[WC] Mn₂AuAl (Pmmm), (110) facet, film 9.0 angstroms in thickness: mean density of states in a window of roughly ±0.2 eV centred on E_F = 0.841 states/eV per atom, degree of spin polarisation around E_F = -51.39 %, highest spin magnetic moment among all atomic sites = 3.437 μ_B
[GFN1-xTB (tight binding)] SnPbSi₂Ge₄ (I-4): Hill shear modulus = 29.68 GPa, E_Hill = 77.91 GPa, highest Γ-point phonon frequency of the simulation cell = 335.4 1/cm, ν (Hill average) = 0.312, longitudinal sound speed in the polycrystalline material = 4.508 km/s, aggregate shear-wave velocity V_S = 2.355 km/s
[PBEsol] ordered Ba₀.₅Sr₀.₅O₂ (Pmn2₁): calculated band-gap energy = 2.46 eV
[r2SCAN] Mn₂Fe₃, (001)-oriented film, parent-cubic {310} orientation, thickness of about 13 Å, with replacement of the outermost manganese by cobalt: E_vac − E_F = 4.21 eV
[PBEsol] Ti₆IrAu (Pm-3), Cd_Au, 1/4 substitution: substitution energy E_sub = 1.68 eV
[LDA] Sb₂SeTe₂ (P1), Br_Te (site 2 of 4), 1/12 substitution (remark: doubtful: it includes the strain energy of another functional's geometry): substitution energy E_sub = -0.61 eV
[HSE06] chromium(III) oxychloride (Pmmn), nanosheet, 1-layer: net magnetic moment μ = 1.00 μB/atom
[optB88-vdW] RbBH4, (001) film, about 10 Å thick (on the ordered crystal's own axes), with Cl for the outermost H: VBM depth below vacuum = 3.63 eV
[PBEsol] ferroelectric LiTaO3 (R3c), (11-20) surface, 5.1 Å film: VBM depth below vacuum = 6.36 eV
[optB86b-vdW] Sc₃GaAl₂N₆ (P1), Hg_Al (site 1 of 2), 1/4 substitution (remark: doubtful: the moment doesn't fit the electron count, so bands are partly filled on this k-mesh): total spin moment per cell = 0.873 μ_B, highest spin magnetic moment among all atomic sites = 0.228 μ_B
[PBE] β-yttrium disilicate, Ga_Si, Ga doping level: 16.7%: unit-cell parameter a = 6.888 Å, lattice constant b = 9.190 Å, c lattice constant = 4.861 Å, average nearest-neighbor distance at the 4-coordinate dopant site = 1.837 Å, per-atom volume change ΔV/V_0 = 2.509 %
[PBEsol] full-Heusler CrRu₂Si, (110) facet, film 6.2 angstroms in thickness (remark: not the ground state): mean density of states in a window of roughly ±0.2 eV centred on E_F = 1.138 states/eV per atom, degree of spin polarisation around E_F = 44.56 %, highest spin magnetic moment among all atomic sites = 1.995 μ_B
[PBE] CoAgAs4 (R-3m), (11-20) surface, 8.4 Å film: mean density of states in a window of roughly ±0.2 eV centred on E_F = 0.626 states/eV per atom
[PBE] CsNaH2O2 (Pm), neutral O vacancy (6-fold site), 48-atom cell: average outward displacement of the defect's nearest neighbors = -1.169 Å, largest displacement of a host atom = 1.179 Å
[MACE-MPA-0 (machine-learned potential)] TiSSe (P3m1), neutral V_Se, 27-atom cell, μ_i = μ_i(pure element) (remark: doubtful: it includes the strain energy of another functional's geometry): energy of formation = 1.26 eV
[LDA] ZrSnSe₄ (C2/m): formation energy from the elements = -0.79 eV/atom